{"compound": "Pb4SnTe5", "space_group": "I4/mmm", "system": "(110) surface, 9.6 Å film", "method": "r2SCAN", "VBM depth below vacuum [eV]": 4.53}
{"compound": "Ca₄PbTe₅(001) surface", "space_group": "I4/mmm", "system": "15.8 Å thick layer", "method": "r2SCAN", "VBM depth below vacuum [eV]": 4.47}
{"compound": "Rb₂MnHgCl₆(112̄0) surface", "space_group": "R3̄", "system": "10.9 Å thick layer", "method": "HSE06", "remark": "not the ground state", "VBM depth below vacuum [eV]": 7.18}
{"compound": "SrPbSe₂(112̄0) surface", "space_group": "R3̄m", "system": "4.4 Å thick layer", "method": "MS0", "VBM depth below vacuum [eV]": 4.74}